First-principles data

crystal & symmetry & case & method & remark & result \\
\hline
isolated Rh⁰–Ta⁰ atom pair & - & lowest electronic state found, relative to the separate atoms & scalar-relativistic MP2 & not checked against measurements & interatomic potential energy U(r) at r = 1 Å 215.2 eV \\
orthorhombic IrV$_2$B$_2$ & No. 58 & r2SCAN structure, axes c < a < b & r2SCAN + SOC + Boltzmann transport with a constant mean free path & the same calculation in r2SCAN missed its lab check; a component's sign depends on the scattering that is assumed; so anisotropic that a polycrystal's value can lie far from the mean & initial slope dρ_H/dB of the ordinary Hall resistivity for B ∥ a at 295 K (negative if electron-like) -1.76 ×10⁻¹⁰ m³/C; normal Hall coefficient at 295 K (low field along b, negative for n-type conduction) 0.195 ×10⁻¹⁰ m³/C; low-field ordinary Hall coeff. (295 K, B ∥ c, n-type negative) 0.803 ×10⁻¹⁰ m³/C; 295 K ordinary Hall coeff. (low field, avg. over directions, − for electrons, + for holes) -0.255 ×10⁻¹⁰ m³/C \\
H$_2$SO$_4$-aided reaction of Si(NH$_2$)$_3$-N(SiH$_3$)$_2$ (SiN cluster model) with liquid water to break the Si-N bond & - & 3 further explicit waters, etchant at 1 mol/L, its parts already together, associative path & PBE0-D3(BJ)/SMD//B3LYP-D4 & this method missed its lab check & Gibbs energy change ΔG for forming the prereaction complex from the separated reactants at 25 °C -32.2 kJ mol⁻¹; Gibbs energy of activation Δ‡G for TS1 measured from the isolated reactants (formation of the Si-O bond, 25 °C) -16.3 kJ mol⁻¹; free-energy difference at 25 °C (first intermediate, an adduct, minus separated reactants) -39.3 kJ mol⁻¹; Gibbs free energy of the second intermediate (adduct) relative to the separated reactants at 25 °C -89.3 kJ mol⁻¹; relative Gibbs energy of the third transition state (hydrogen transfer, 25 °C, separated reactants = 0) -42.9 kJ mol⁻¹; ΔG(separated reactants → adduct IM3) at 25 °C -43.3 kJ mol⁻¹ \\
SiCl$_3$N(CH$_3$)$_2$(ads) → N(CH$_3$)$_2$(ads) + SiCl$_3$(ads) on NiSi$_2$(111) with Si termination & - & - & RPBE//rev-vdW-DF2 & only an estimate, as no saddle converged; further bonds break past the saddle; the reactant is unbound in this method, so this means little & energy barrier for the surface reaction from the adsorbed initial state 1.25 eV \\
bixbyite indium(III) oxide & - & O$_{\mathrm{i}}$–H$_{\mathrm{i}}$ center, in its lowest form at each charge & DD-r2SCAN & the pair may not be bound; the supercell may bias an open shell's anisotropy; not checked against measurements & minimum dE_f/dε over defect orientations for biaxial tensile strain in the (001) plane, q = +2, E$_F$ at the VBM -186 meV/%; max. slope of formation energy vs. (001) biaxial tensile strain across orientational variants of the defect, q = +2, E$_F$ = VBM -136 meV/%; lowest slope of formation energy vs. tensile strain among defect orientations, uniaxial stress along [110], charge +2, Fermi level at the valence band maximum -105 meV/%; maximum strain derivative of the defect formation energy over orientations, uniaxial tension along [110], charge state +2, Fermi level at the VBM -18 meV/% \\
freestanding (01$\bar{1}$2)-oriented α-Al$_2$O$_3$ (corundum structure, R$\bar{3}$c) film 5 cation layers thick & - & indexed on a 4.8 × 4.8 × 13.0 Å cell, bare & one-shot HSE06 on r2SCAN+rVV10 orbitals and geometries & this method missed its lab check; the k-mesh can miss a band edge & E$_{vac}$ − E$_{VBM}$(bulk) on the side with the higher vacuum level 9.91 eV; ionisation energy from the bulk band edge (face with the lower vacuum level) 8.04 eV \\
isolated Sb⁰–Pb⁰ atom pair & - & lowest electronic state found, head-on collision, by centre-of-mass energy & scalar-relativistic ωB97M-V & not checked against measurements & minimum approach distance at an energy of 300 eV 1.045 Å; minimum approach distance at an energy of 1000 eV 0.782 Å; minimum approach distance at an energy of 3000 eV 0.574 Å \\
pristine RuAl (110) facet & - & C atom (bonded to 3 H and Zn; one of 2 alike) of intact adsorbed ZnMe2, coverage 1.00 per nm² & r2SCAN ΔSCF on r2SCAN+rVV10 geometries & not checked against measurements; at best metastable, as a reacted form is lower & core-level C 1s binding-energy shift (relative to C bonded to 3 H and Zn in gaseous ZnMe2, after adding the adsorbate-free surface's work function) -1.59 eV; initial-state part of the C 1s shift (relative to C bonded to 3 H and Zn in gaseous ZnMe2, after adding the adsorbate-free surface's work function) 1.18 eV; final-state (screening) part of the C 1s shift (relative to C bonded to 3 H and Zn in gaseous ZnMe2, after adding the adsorbate-free surface's work function) -2.77 eV \\
gaseous SiCl3(NHMe) & - & name: trichloro(methylamino)silane & ωB97X-D3(BJ) & - & minimum center–ligand bond length r(Si–Cl) 2.029 Å; longest Si–Cl distance from the central atom to a ligand 2.040 Å; Si–N interatomic distance 1.680 Å; minimum bond angle θ(Cl–Si–Cl) 106 °; largest Cl–Si–Cl bond angle 110 °; smallest Cl–Si–N bond angle 108 ° \\
gaseous trimethoxyphosphine (P(OMe)3) & - & O atom (bonded to C and P; one of 3 alike), isolated molecule & RPBE ΔSCF on r2SCAN+rVV10 geometries & - & O 1s binding energy (referenced to the vacuum level, calibrated to one measured line) 538.11 eV; ΔE$_B$(O 1s) relative to O bound to 2 H in H$_2$O(g) -1.79 eV \\
2-atom ruthenium cluster supported on β-Si$_3$N$_4$(10$\bar{1}$0) bearing 4.5 NH$_2$ and 4.5 NH per square nanometre & - & lowest heaped or upright form & r2SCAN+rVV10 & may include a change of the surface itself & shortest intracluster Ru–Ru distance 2.16 Å; distance to the nearest surface N atom 2.15 Å; cluster net charge from Bader analysis -0.11 e; cluster net spin magnetic moment from Hirshfeld analysis 3.9 Bohr magnetons; cluster/support interaction energy with the isolated cluster kept at its adsorbed geometry (positive for attraction) 2.36 eV \\
adsorbed CH$_3$CHC(O)CHCHC on Rh(211) & - & - & rev-vdW-DF2 & this method missed its lab check & formation energy E$_f$ with respect to gaseous CH$_4$, H$_2$O and H$_2$ 4.94 eV \\
the reaction Si3H8* → SiH3SiHSiH3* + H* on Si-terminated tetragonal MoSi2(112) precovered with 16.9 Si per nm² & - & 1.24 nm² cell & r2SCAN+rVV10//rev-vdW-DF2 & the same calculation in rev-vdW-DF2 missed its lab check on clean surfaces' barriers; the layer has a lower arrangement that the search missed; the surface itself rearranges; counts from the reactant's rearranged layer & energy of the activated complex relative to the reactant in the gas phase -0.19 eV \\
2H-WS$_2$ (space group P63/mmc) with Nb replacing 4.17% of the W atoms (7.7×10²⁰ cm⁻³) & - & bulk layered crystal, periodic array of neutral dopants, at the undoped r2SCAN+rVV10 lattice, no spin-orbit coupling & LAK on r2SCAN+rVV10 geometries & the same calculation in HSE06 missed its lab check & computed doped-minus-undoped band gap difference using the host-like band edges -0.051 eV \\
the gas-phase dissociative electron attachment e⁻ + SeI → Se + I⁻ & - & - & r2SCAN-D4//ωB97X-D3(BJ) & not checked against measurements & thermochemical threshold at 0 K -0.85 eV \\
O$_3$ on fluorinated wurtzite ZnO(10$\bar{1}$0) with 11.9 F/nm² & - & coverage 0.75 per nm², intact & r2SCAN+rVV10 & the surface is metastable, as it has a lower form & slab deformation energy 0.19 eV; adsorbate distortion energy 0.01 eV; adsorbate-surface interaction energy relative to the deformed fragments -0.82 eV; non-local dispersion part of the adsorption energy -0.23 eV; ΔZPVE upon adsorption 0.05 eV; highest harmonic ν̃ of the adsorbate 1176 cm-1 \\